{"formula": "Sr2Ir3PtGa4", "sg": "P-4m2", "case": "Si substituting for Ga (site 1 of 3), 1 in 16", "xc": "r2SCAN meta-GGA", "electronic density of states near the Fermi level (within about 0.4 eV) [states/eV per atom]": 0.361}
{"formula": "K₄W₂OCl₁₀", "sg": "I4/mmm", "xc": "HSE06 hybrid DFT", "electronic density of states near the Fermi level (within about 0.4 eV) [states/eV per atom]": 0.302}
{"formula": "Sr₂Pt₃Al₄Ge", "sg": "P-4m2", "case": "tin incorporated on the germanium sublattice (Sn_Ge), 1 in 4", "xc": "LDA (VWN)", "electronic density of states near the Fermi level (within about 0.4 eV) [states/eV per atom]": 0.491}
{"formula": "HfPtSi", "sg": "P2₁/m", "xc": "HSE06 hybrid DFT", "electronic density of states near the Fermi level (within about 0.4 eV) [states/eV per atom]": 0.181}
{"formula": "YCu₄Ga₆", "sg": "P-6m2", "case": "silicon incorporated on the gallium sublattice (Si_Ga) (12-fold site), 8.33% Si", "xc": "r2SCAN meta-GGA", "electronic density of states near the Fermi level (within about 0.4 eV) [states/eV per atom]": 0.286}
{"formula": "YTi₂Rh₂", "sg": "I4/mmm", "xc": "HSE12s", "electronic density of states near the Fermi level (within about 0.4 eV) [states/eV per atom]": 0.777}
{"formula": "Pd₈In₂Bi", "sg": "Cmmm", "xc": "HISS", "electronic density of states near the Fermi level (within about 0.4 eV) [states/eV per atom]": 0.191}
{"formula": "nine-layer rhombohedral BaRuO₃", "case": "yttrium incorporated on the ruthenium sublattice (Y_Ru) (site 1 of 2), 1 in 6", "xc": "DFT (PBEsol)", "electronic density of states near the Fermi level (within about 0.4 eV) [states/eV per atom]": 0.593}
{"formula": "NbNi₅", "sg": "F-43m", "case": "molybdenum incorporated on the niobium sublattice (Mo_Nb), 1 in 4", "xc": "SG4", "electronic density of states near the Fermi level (within about 0.4 eV) [states/eV per atom]": 0.928}
{"formula": "La₈SiSb₅", "sg": "I-4", "case": "neutral lanthanum vacancy defect (Vac_La) (9-fold site), 28-atom cell", "xc": "r2SCAN meta-GGA", "electronic density of states near the Fermi level (within about 0.4 eV) [states/eV per atom]": 0.790}
{"formula": "Ti₂RuFe₂IrZnGa", "sg": "I2₁2₁2₁", "xc": "r2SCAN meta-GGA", "electronic density of states near the Fermi level (within about 0.4 eV) [states/eV per atom]": 0.598, "spin polarization around the Fermi energy [%]": -56.71, "maximum local spin moment [μ_B]": 2.293}
{"formula": "AuCuSi", "sg": "F-43m", "case": "neutral gold vacancy defect (Vac_Au), 24-atom cell", "xc": "HSEsol", "remark": "doubtful: the cell's symmetry or starting geometry may have kept it from a lower structure", "electronic density of states near the Fermi level (within about 0.4 eV) [states/eV per atom]": 0.314}
{"formula": "1T-NbTe2", "sg": "P-3m1", "case": "Zr substituting for Nb, 1 in 9", "xc": "HSE06+D3(BJ)", "electronic density of states near the Fermi level (within about 0.4 eV) [states/eV per atom]": 0.493}
{"formula": "BaPd₃Ga₂", "sg": "P6/mmm", "xc": "DFT (PBEsol)", "electronic density of states near the Fermi level (within about 0.4 eV) [states/eV per atom]": 0.312}
{"formula": "Mo₂CoAl₉", "sg": "P1", "case": "neutral aluminum vacancy defect (Vac_Al) (site 2 of 5), 36-atom cell", "xc": "AM05", "electronic density of states near the Fermi level (within about 0.4 eV) [states/eV per atom]": 0.537}
{"formula": "La₂AgCu₄Ge₃", "sg": "P-4m2", "xc": "DFT (PBEsol)", "electronic density of states near the Fermi level (within about 0.4 eV) [states/eV per atom]": 0.431}
{"formula": "Hf₃NbAl₂C₂", "sg": "P3m1", "xc": "r2SCAN meta-GGA", "electronic density of states near the Fermi level (within about 0.4 eV) [states/eV per atom]": 0.311}
{"formula": "SrCu", "sg": "Pnma", "xc": "HSE06 hybrid DFT", "electronic density of states near the Fermi level (within about 0.4 eV) [states/eV per atom]": 0.483}
{"formula": "BaNi₃Ge₂", "sg": "P6₃/mmc", "xc": "DFT (PBEsol)", "electronic density of states near the Fermi level (within about 0.4 eV) [states/eV per atom]": 0.656}
{"formula": "Sr₅Ge₂Sb", "sg": "Fmmm", "case": "neutral strontium vacancy defect (Vac_Sr) (9-fold site), 32-atom cell", "xc": "rev-vdW-DF2", "electronic density of states near the Fermi level (within about 0.4 eV) [states/eV per atom]": 0.412}
{"formula": "La₂GaSb₄", "sg": "P-4m2", "case": "neutral boron interstitial (Bᵢ), 28-atom cell", "xc": "mBEEF", "electronic density of states near the Fermi level (within about 0.4 eV) [states/eV per atom]": 0.386}
{"formula": "MoPt₃", "sg": "Pmmm", "case": "nickel incorporated on the platinum sublattice (Ni_Pt) (next to 4 Mo and 8 Pt), 8.33% Ni", "xc": "HSE06 hybrid DFT", "remark": "doubtful: the cells may differ in a second way, such as a distortion that only some of them made, so their differences needn't come from the stated change", "electronic density of states near the Fermi level (within about 0.4 eV) [states/eV per atom]": 0.554}
{"formula": "Mg9InSn2", "sg": "P4/mmm", "case": "Tl substituting for In, 1 in 4", "xc": "r2SCAN+SOC", "electronic density of states near the Fermi level (within about 0.4 eV) [states/eV per atom]": 0.360}
{"formula": "Ca2MgRh2", "sg": "C2/m", "xc": "optB88-vdW", "electronic density of states near the Fermi level (within about 0.4 eV) [states/eV per atom]": 0.545}
{"formula": "Hf₃Pd₄", "sg": "R-3", "case": "niobium incorporated on the hafnium sublattice (Nb_Hf), 1 in 12", "xc": "r2SCAN meta-GGA", "electronic density of states near the Fermi level (within about 0.4 eV) [states/eV per atom]": 0.622}
{"formula": "TiMo₃C₂N₂", "sg": "P-6m2", "case": "neutral molybdenum vacancy defect (Vac_Mo) (next to 3 C and 3 N), 32-atom cell", "xc": "r2SCAN meta-GGA", "electronic density of states near the Fermi level (within about 0.4 eV) [states/eV per atom]": 0.386}
{"formula": "Zr₅AlSb₃", "sg": "P6₃/mcm", "case": "silicon incorporated on the aluminum sublattice (Si_Al), 1 in 4", "xc": "DFT (PBEsol)", "electronic density of states near the Fermi level (within about 0.4 eV) [states/eV per atom]": 0.463}
{"formula": "PtSTe", "sg": "C2/m", "xc": "r2SCAN+D3(BJ)", "electronic density of states near the Fermi level (within about 0.4 eV) [states/eV per atom]": 0.260}
{"formula": "YbCo2", "sg": "Fd-3m", "case": "neutral Co-on-Yb antisite, 24-atom cell", "xc": "r2SCAN meta-GGA", "remark": "4f moments left out", "electronic density of states near the Fermi level (within about 0.4 eV) [states/eV per atom]": 0.893, "spin polarization around the Fermi energy [%]": -71.62, "total magnetic moment per cell [μ_B]": 24.56, "maximum local spin moment [μ_B]": 1.913}
{"formula": "La₂Cu₃ZnAl₄", "sg": "P-4m2", "xc": "DFT (PBEsol)", "electronic density of states near the Fermi level (within about 0.4 eV) [states/eV per atom]": 0.595}
{"formula": "Ru3Ni", "sg": "P-6m2", "case": "Au substituting for Ni, 1 in 9", "xc": "r2SCAN+rVV10", "electronic density of states near the Fermi level (within about 0.4 eV) [states/eV per atom]": 0.960}
{"formula": "Ir₃Si", "sg": "I4/mcm", "xc": "DFT-LDA", "electronic density of states near the Fermi level (within about 0.4 eV) [states/eV per atom]": 0.613}